Computed values

Q: What does r2SCAN, with independent particles give for Ba8In2Ga [C2/m]?
A: The film k at 193 nm is 1.13 and the film n at 193 nm is 0.61.